Computed values

Heusler Ni2MnSn; r2SCAN; maximum local moment m_max: 3.84 Bohr magnetons; magnetization: 0.95 T; magnitude of the spin polarization at the Fermi level: 22 %; min(E_non-FM) − E_FM: 83 meV per magnetic atom [measured: saturation magnetisation = 0.754 T (full Heusler, approximate value)]
BaHoNi2O5 in P4/mmm; r2SCAN (remark: 4f moments left out); maximum local moment m_max: 1.17 Bohr magnetons; magnetization: 0.00 T; magnitude of the spin polarization at the Fermi level: 0.0 %; min(E_non-FM) − E_FM: -155 meV per magnetic atom
Ti5Se8 in C2/m; r2SCAN+D4 (remark: the magnetic order is undecided); maximum local moment m_max: 0.50 Bohr magnetons; magnetization: 0.00 T; magnitude of the spin polarization at the Fermi level: 0.0 %; min(E_non-FM) − E_FM: -3 meV per magnetic atom
ThCr2Si2-type SrCo2P2; r2SCAN (remark: the magnetic order is undecided); maximum local moment m_max: 0.59 Bohr magnetons; magnetization: 0.16 T; magnitude of the spin polarization at the Fermi level: 29 %; min(E_non-FM) − E_FM: 2 meV per magnetic atom
CrBr2 in P42/mnm; r2SCAN+rVV10; maximum local moment m_max: 3.57 Bohr magnetons; magnetization: 0.58 T; min(E_non-FM) − E_FM: 15 meV per magnetic atom
Bi2CdTcO6 in R3; vdW-DF3-opt2; maximum local moment m_max: 1.55 Bohr magnetons; magnetization: 0.00 T; min(E_non-FM) − E_FM: -35 meV per magnetic atom
Zr3Co in Cmcm; r2SCAN; maximum local moment m_max: 0.86 Bohr magnetons; magnetization: 0.00 T; magnitude of the spin polarization at the Fermi level: 0.0 %; min(E_non-FM) − E_FM: -15 meV per magnetic atom
cubic double perovskite Ba2YIrO6; r2SCAN; maximum local moment m_max: 0.85 Bohr magnetons; magnetization: 0.16 T; magnitude of the spin polarization at the Fermi level: 100 %; min(E_non-FM) − E_FM: 45 meV per magnetic atom
Zr2TiTe2 in I4/mmm; r2SCAN+D4; maximum local moment m_max: 1.31 Bohr magnetons; magnetization: 0.00 T; magnitude of the spin polarization at the Fermi level: 0.0 %; min(E_non-FM) − E_FM: -154 meV per magnetic atom
PuNi3-type ThFe3 in R-3m; r2SCAN; maximum local moment m_max: 2.74 Bohr magnetons; magnetization: 1.16 T; magnitude of the spin polarization at the Fermi level: 45 % [measured: saturation moment per atom = 1.03 μB (PuNi3 type, 0 K)]
K2PtSb2 in Cmcm; r2SCAN+rVV10 (remark: the magnetic order is undecided); maximum local moment m_max: 0.04 Bohr magnetons; magnetization: 0.02 T; magnitude of the spin polarization at the Fermi level: 5 %
CuScAlO4 in Cm; r2SCAN; maximum local moment m_max: 0.71 Bohr magnetons; magnetization: 0.16 T; magnitude of the spin polarization at the Fermi level: 100 %; min(E_non-FM) − E_FM: 30 meV per magnetic atom